Simulation summary

| crystal | space group | case | theory | result |
|---|---|---|---|---|
| rhombohedral CrO<sub>3</sub>V | R3c | double counting: following, bands: r2scan, kelvin: 600, wavelength: 633 | r2SCAN+DMFT at 600 K with no U on the anions | DMFT-calculated reflectivity R at λ = 633 nm 22 %; α<sub>DMFT</sub>(λ = 633 nm) 12.9 per μm; optical absorption edge of the insulator at α = 5 μm⁻¹ from dynamical mean-field theory 0.7 eV; DMFT solar absorptance of an insulating film 200 nm thick 87 % |
| tetragonal NbO<sub>4</sub>V | I4<sub>1</sub>md | double counting: following, bands: r2scan, kelvin: 600, wavelength: 633 | r2SCAN+DMFT at 600 K with no U on the anions | DMFT-calculated reflectivity R at λ = 633 nm 20 %; α<sub>DMFT</sub>(λ = 633 nm) 6.1 per μm |
| cubic Ni<sub>7</sub>O<sub>8</sub> | Fm-3m | double counting: following, bands: r2scan, kelvin: 600, wavelength: 633 | r2SCAN+DMFT at 600 K with no U on the anions | DMFT-calculated reflectivity R at λ = 633 nm 20 %; α<sub>DMFT</sub>(λ = 633 nm) 10.0 per μm; optical absorption edge of the insulator at α = 5 μm⁻¹ from dynamical mean-field theory 1.5 eV; DMFT solar absorptance of an insulating film 200 nm thick 72 % |
| rhombohedral Ni<sub>2</sub>O<sub>3</sub> (nickel(III) oxide) | R-3 | double counting: following, bands: r2scan, kelvin: 600, wavelength: 633 | r2SCAN+DMFT at 600 K with no U on the anions | DMFT-calculated reflectivity R at λ = 633 nm 38 %; α<sub>DMFT</sub>(λ = 633 nm) 36.2 per μm; optical absorption edge of the insulator at α = 5 μm⁻¹ from dynamical mean-field theory 0.6 eV; DMFT-calculated solar absorptivity at a film thickness of 200 nm 97 % |
| lutetium nickelate perovskite | P2<sub>1</sub>/c | double counting: following, bands: r2scan, kelvin: 600, wavelength: 633 | r2SCAN+DMFT at 600 K with no U on the anions | DMFT-calculated reflectivity R at λ = 633 nm 23 %; α<sub>DMFT</sub>(λ = 633 nm) 18.4 per μm; optical absorption edge of the insulator at α = 5 μm⁻¹ from dynamical mean-field theory 0.6 eV; DMFT solar absorptance of an insulating film 200 nm thick 94 % |